LaRhGe3 (Fmm2), neutral Ge-on-Rh antisite, under +1.2% of biaxial strain in the (110) plane (on the ordered crystal's own axes), 25-atom cell, from the pure elements / optB88-vdW (remark: doubtful: it includes the strain energy of another functional's geometry) / formation energy: 3.4 eV
ordered EuSe0.75S0.25 (No. 221) / DFT (PBEsol) / volume: 26 Å³ per atom
RuNiGeSi (100) surface (No. 4), 9.4 Å film / r2SCAN meta-GGA / work function: 4.3 eV
Fe2CoNi (001) surface (No. 63), 8.1 Å film / DFT (PBEsol) / work function: 4.9 eV